Calculations on Ca2Cu5Au5 (space group Pmmm) with DFT-r2SCAN yield a g(EF) of 0.34 per eV per atom.

Calculations on LaY2Al2 (space group P4/mbm) with DFT-r2SCAN yield a g(EF) of 0.85 per eV per atom.

Calculations on Mg8Pd2Zn (space group C2/m) with DFT-r2SCAN yield a g(EF) of 0.31 per eV per atom.

Calculations on Ca3Pd3Zn (space group Cmcm) with DFT-r2SCAN yield a g(EF) of 0.35 per eV per atom.

With r2SCAN+rVV10, we obtain for La5Bi4Te (space group Immm) a g(EF) of 0.29 per eV per atom.

Calculations on SrRhO3 (space group I4/mcm) with DFT-r2SCAN yield a g(EF) of 0.33 per eV per atom.

With DFT-r2SCAN, we obtain for Zr2Pt3 (space group Cmcm) a g(EF) of 0.47 per eV per atom.

With DFT-r2SCAN, we obtain for La2IrZn3 (space group Cm) a g(EF) of 0.57 per eV per atom.

Calculations on MgZrAu2Zn2 (space group P-3m1) with DFT-r2SCAN yield a g(EF) of 0.50 per eV per atom.

Calculations on Sr3Ag11 (space group Immm) with DFT-r2SCAN yield a g(EF) of 0.30 per eV per atom.

With DFT-r2SCAN, we obtain for La3NiGe3 (space group C2/m) a g(EF) of 0.50 per eV per atom.

With DFT-r2SCAN, we obtain for Ni4PdAu (space group F-43m) a g(EF) of 0.89 per eV per atom.